First-principles data

DFT (r2SCAN) gives hexagonal GaV$_4$C$_2$As in #187 a plasma frequency of 3.42 eV, a √⟨v_F²⟩ of 3.17 ×10⁵ m/s, an electrical resistivity times electron MFP of 14.4 ×10⁻¹⁶ Ω m², a lowest Drude plasma frequency of 1.99 eV, a plasma frequency along the direction where it is highest of 3.95 eV and a best-axis ρλ of 10.8 ×10⁻¹⁶ Ω m².

DFT (r2SCAN) predicts that hexagonal Cu$_2$TiP$_2$ in #194 has a plasma frequency of 1.88 eV, a √⟨v_F²⟩ of 2.26 ×10⁵ m/s, an electrical resistivity times electron MFP of 33.3 ×10⁻¹⁶ Ω m², a lowest Drude plasma frequency of 1.55 eV, a plasma frequency along the direction where it is highest of 2.03 eV and a best-axis ρλ of 27.3 ×10⁻¹⁶ Ω m².

DFT (r2SCAN) gives orthorhombic AlRh$_2$Y$_6$ in #71 a plasma frequency of 1.66 eV, a √⟨v_F²⟩ of 1.89 ×10⁵ m/s, an electrical resistivity times electron MFP of 37.1 ×10⁻¹⁶ Ω m², a lowest Drude plasma frequency of 1.46 eV, a plasma frequency along the direction where it is highest of 1.99 eV and a best-axis ρλ of 26.1 ×10⁻¹⁶ Ω m².

DFT (r2SCAN) gives orthorhombic Au$_2$RhMg$_5$ in #55 a plasma frequency of 4.67 eV, a √⟨v_F²⟩ of 7.24 ×10⁵ m/s, an electrical resistivity times electron MFP of 17.8 ×10⁻¹⁶ Ω m², a lowest Drude plasma frequency of 4.12 eV, a plasma frequency along the direction where it is highest of 5.15 eV and a best-axis ρλ of 15.2 ×10⁻¹⁶ Ω m².